perovskite gadolinium nickelate (Pnma), N on the O site (4-fold site), 1/24 substitution
functional: DFT (PBEsol)
density of states N(E) averaged over approximately EF ± 0.4 eV: 0.382 states/eV per atom
spin polarization ratio near the Fermi energy: -4.08 %
maximum spin magnetic moment on a single atom: 6.857 μB

La2Rh3AuSb4 (P-4m2)
functional: vdW-DF2
density of states N(E) averaged over approximately EF ± 0.4 eV: 0.516 states/eV per atom

purple plague (gold dialuminide) (Fm-3m), Ta on the Al site, 1/32 substitution
functional: r2SCAN meta-GGA
remark: doubtful
density of states N(E) averaged over approximately EF ± 0.4 eV: 0.321 states/eV per atom

Mo3Al2C (P4_132), Tl on the Al site, 1/8 substitution
functional: r²SCAN-L
density of states N(E) averaged over approximately EF ± 0.4 eV: 0.661 states/eV per atom

Zr4AlC3 (P6_3/mmc), neutral C self-interstitial, 48-atom simulation cell
functional: r²SCAN+SOC
density of states N(E) averaged over approximately EF ± 0.4 eV: 0.233 states/eV per atom

Cu11Al (P-62m), Au substituting for Cu (site 4 of 4), 1 in 33
functional: OFR2
remark: doubtful
density of states N(E) averaged over approximately EF ± 0.4 eV: 0.281 states/eV per atom

Co2PtCu5 (Cmmm)
functional: DFT (PBEsol)
density of states N(E) averaged over approximately EF ± 0.4 eV: 0.917 states/eV per atom
spin polarization ratio near the Fermi energy: -64.22 %
maximum spin magnetic moment on a single atom: 1.628 μB

Zr6Al2P (P31m)
functional: r2SCAN meta-GGA
density of states N(E) averaged over approximately EF ± 0.4 eV: 0.916 states/eV per atom